We ran DFT (PBEsol) on CoAl in the amorphous state (melt-quenched, begun with parallel moments) (remark: a learned potential made the glass) and found that its mean size of an atom's magnetic moment is 0.21 μB and its largest size of an atom's magnetic moment is 1.23 μB.
We ran DFT (PBEsol) on randomly distributed N interstitials in cobalt (Co) (P63/mmc) (6.2 for every 100 sites of the host lattice, starting from ferromagnetic order) and found that its mean absolute value of the on-site magnetic moments mi is 1.38 Bohr magnetons and its highest absolute value of the atom-resolved magnetic moments mi is 1.75 Bohr magnetons.